Simulation summary

Crystal & Case & Method & min. As-H distance (centre to ligand) [Å] & Longest As(center)–H(ligand) distance [Å] & As-N internuclear distance [Å] & Angle H-As-H [deg] & Smallest ∠(H–As–N) [deg] & Largest hydrogen–arsenic–nitrogen bond angle [deg] \\
\hline
gaseous AsH2(NHtBu) & name: (tert-butylamino)arsine & ωB97X-D3(BJ) & 1.521 & 1.531 & 1.837 & 92 & 98 & 102 \\